DFT results

| compound | symmetry | theory | shear modulus [GPa] | Young's modulus [GPa] |
|---|---|---|---|---|
| Mn2Si | I4/mmm | r2SCAN meta-GGA | 90 | 215 |
| K2NiF4-type Sr2HfO4 | - | r2SCAN+rVV10 | 79 | 199 |
| K2GeF6 | P63mc | r2SCAN meta-GGA | 15 | 39 |
| YWB4 | Pbam | r2SCAN meta-GGA | 206 | 475 |
| Cs2Cu3NiF10 | P-1 | r2SCAN+U | 17 | 46 |
| MnAs2Se4 | R-3m | r2SCAN+rVV10 | 21 | 55 |
| Pd2InSe3 | P-3m1 | r2SCAN+rVV10 | 26 | 68 |
| Y4TaN5 | I4 | r2SCAN meta-GGA | 130 | 309 |
| SrPdTeO6 | P312 | r2SCAN meta-GGA | 48 | 126 |
| Fe7Ge3 | R-3m | r2SCAN+rVV10 | 28 | 79 |
| LaNi2AsO6 | P1 | r2SCAN+U+rVV10 | 54 | 140 |
| Sr3Au2 | R-3 | r2SCAN meta-GGA | 12 | 31 |
| Ni8TiSn7(BO3)16 | R-3 | r2SCAN+U | 93 | 237 |
| Pt3Ge2 | Pnma | r2SCAN meta-GGA | 56 | 152 |
| La2Al2Ge3 | C2/m | r2SCAN+rVV10 | 40 | 101 |
| mercury polonide (HgPo) | Fm-3m | r2SCAN meta-GGA | 15 | 41 |